Calculated properties

r²SCAN+rVV10 gives ZnMn3S2Te2 [Pm] (remark: doubtful: it includes the strain energy of another functional's geometry) a ΔE_f of -0.81 eV per atom.
HSE06 predicts that NbHfN2 [P-6m2] (superlattice with a 1 + 1 repeat) (remark: doubtful: it includes the strain energy of another functional's geometry) has a ΔE_f of -1.45 eV per atom.
LDA gives Lu4O [Pm-3m] a ΔE_f of -1.22 eV per atom.
HSE06 predicts that V2Mo3 [R-3m] has a ΔE_f of -0.15 eV per atom.
BEEF-vdW gives Ba3As2 (barium arsenide) [P-3m1] a ΔE_f of -1.11 eV per atom.
SCAN predicts that Pb3MgS2Se2 [Pmm2] (remark: doubtful: it includes the strain energy of another functional's geometry) has a ΔE_f of -0.78 eV per atom.
r2SCAN predicts that Sn2Cu2Ni3Co [Fmmm] has a ΔE_f of 0.00 eV per atom.
r2SCAN predicts that CdSrAg2Cl6 [R3] has a ΔE_f of -1.49 eV per atom.
r²SCAN+rVV10 predicts that MgPd2Zr [P63/mmc] has a ΔE_f of -0.65 eV per atom.
r²SCAN+D3(BJ) gives ordered Ta0.5Nb1.5Se [P4mm] a ΔE_f of -0.62 eV per atom.
rVV10 predicts that Mo7Ge [Pm-3] has a ΔE_f of 0.06 eV per atom.
optB86b-vdW gives PbSnMg2PAs3 [P1] a ΔE_f of -0.21 eV per atom.
SevenNet-0+D3(BJ) (machine-learned potential) gives Cs3F2I [P-3m1] a ΔE_f of -2.38 eV per atom.
PET-OMat-S (machine-learned potential) predicts that MgSbSe2Br [C2/m] has a ΔE_f of -0.86 eV per atom.
vdW-DF-cx gives Al4TeS5 [P1] (remark: doubtful: it includes the strain energy of another functional's geometry) a ΔE_f of -1.01 eV per atom.
r2SCAN predicts that TaW3 [Ama2] has a ΔE_f of 0.05 eV per atom.
PBEsol predicts that Cu8Ni2IrCo [I4/mmm] has a ΔE_f of 0.07 eV per atom.
LDA predicts that InSeF [C2/m] (remark: doubtful: it includes the strain energy of another functional's geometry) has a ΔE_f of -1.43 eV per atom.
MACE-MPA-0 (machine-learned potential) predicts that CaSr2O2ClBr [I4mm] has a ΔE_f of -2.66 eV per atom.
LDA predicts that ScKSSe [P3m1] (remark: doubtful: it includes the strain energy of another functional's geometry) has a ΔE_f of -1.68 eV per atom.
PET-OMAD-S (machine-learned potential) predicts that Mo2CSi [P63/mmc] has a ΔE_f of -0.21 eV per atom.
r2SCAN predicts that ordered Hf0.5Ti0.5Zn [Fm-3m] has a ΔE_f of -0.22 eV per atom.
TM gives TaGa2Al3 [P-4m2] a ΔE_f of -0.12 eV per atom.
r²SCAN+rVV10 gives Zn2SiO4 [Pbam] a ΔE_f of -2.15 eV per atom. As measured, Zn2SiO4 (willemite, R-3) has a formation enthalpy of -1645 kJ/mol (298 K).